{"formula": "Ba3FeIrO7", "sg": "I4mm", "xc": "r²SCAN+U", "heat of formation [eV atom⁻¹]": -2.2}
{"formula": "Nb4BC4", "sg": "P3m1", "xc": "DFT (r2SCAN)", "heat of formation [eV atom⁻¹]": -0.4}
{"formula": "BaMnCuSb2", "sg": "I-4m2", "xc": "DFT (PBE)", "heat of formation [eV atom⁻¹]": -0.4}
{"formula": "hexagonal TlScGd", "sg": "P63/mmc, hexagonal", "xc": "DFT (r2SCAN)", "heat of formation [eV atom⁻¹]": -0.3}
{"formula": "hexagonal Ir3ZrB4", "sg": "P63/m, hexagonal", "xc": "DFT (PBE)", "heat of formation [eV atom⁻¹]": -0.5}
{"formula": "Zr6CuAl", "sg": "Fm-3m", "xc": "DFT (PBEsol)", "heat of formation [eV atom⁻¹]": -0.2}
{"formula": "CrMn2O4 spinel", "sg": "Fd-3m, cubic", "xc": "DFT (r2SCAN)", "heat of formation [eV atom⁻¹]": -2.0}
{"formula": "tetragonal LaCuOSe (lanthanum copper oxyselenide)", "sg": "P4/nmm, tetragonal", "xc": "r²SCANh", "heat of formation [eV atom⁻¹]": -2.3}
{"formula": "hafnon (hafnium(IV) silicate)", "xc": "PBE0", "heat of formation [eV atom⁻¹]": -3.3, "experiment": "formation enthalpy = -2050.6 kJ/mol (hafnon (zircon structure), 298 K, drop solution calorimetry)"}
{"formula": "monoclinic Mg10Ge2Sb2Te3", "sg": "C2, monoclinic", "xc": "DFT (PBE)", "heat of formation [eV atom⁻¹]": -0.5}
{"formula": "KLi6AsSe2", "sg": "P4/nmm", "xc": "DFT (r2SCAN)", "heat of formation [eV atom⁻¹]": -1.2}
{"formula": "orthorhombic TlAuCs2Ge4", "sg": "Pmmn, orthorhombic", "xc": "r²SCAN+rVV10", "heat of formation [eV atom⁻¹]": -0.1}
{"formula": "monoclinic YP5 (yttrium pentaphosphide)", "sg": "P21/m, monoclinic", "xc": "r²SCAN+rVV10", "heat of formation [eV atom⁻¹]": -0.7}
{"formula": "trigonal Na2Mo2O7 (disodium dimolybdate)", "sg": "P-31m, trigonal", "xc": "DFT (PBE)", "heat of formation [eV atom⁻¹]": -2.1, "experiment": "Na2Mo2O7 (Cmce): formation enthalpy = -2.1153 eV/atom (298 K)"}
{"formula": "trigonal AlCs2H3", "sg": "P-3m1, trigonal", "xc": "HSEsol", "heat of formation [eV atom⁻¹]": -0.2}
{"formula": "AgMn2O4", "sg": "C2/c", "xc": "DFT (r2SCAN)", "heat of formation [eV atom⁻¹]": -1.6}
{"formula": "tetragonal Tl2Na2SI2", "sg": "I4/mmm, tetragonal", "xc": "r²SCAN+rVV10", "heat of formation [eV atom⁻¹]": -0.9}
{"formula": "Lu2Co2AlSi3", "sg": "Cm", "xc": "DFT (LDA)", "heat of formation [eV atom⁻¹]": -0.8}
{"formula": "Mg2ZrBr6", "sg": "P3m1", "xc": "r²SCAN+rVV10", "heat of formation [eV atom⁻¹]": -1.6}
{"formula": "orthorhombic GaSeBr", "sg": "Pnma, orthorhombic", "xc": "r²SCAN+rVV10", "heat of formation [eV atom⁻¹]": -0.8}
{"formula": "hexagonal Nb6SiB2", "sg": "P-62m, hexagonal", "xc": "DFT (PBE)", "heat of formation [eV atom⁻¹]": -0.3}
{"formula": "Cs2PaTaTe6", "sg": "Fm-3m", "xc": "r²SCAN+rVV10", "heat of formation [eV atom⁻¹]": -0.8}
{"formula": "W3N5H3", "sg": "R3m", "xc": "DFT (r2SCAN)", "heat of formation [eV atom⁻¹]": -0.5}
{"formula": "cubic Pt16Zr6Si7", "sg": "Fm-3m, cubic", "xc": "DFT (r2SCAN)", "heat of formation [eV atom⁻¹]": -1.0}